NaPt2InO6 [#146] by r2SCAN+rVV10 → formation energy -1.14 eV per atom